First-principles data

| Compound | Space group | System | Theory | Defect's acceptor level, above the valence-band top [eV] | Defect's deepest level, from the nearer band edge [eV] |
|---|---|---|---|---|---|
| ordered In₀.₇₅Ga₀.₂₅P | P4̄3m | Mn atom occupying an In lattice site | r2SCAN, against HSE06's band edges | 0.45 | 0.45 |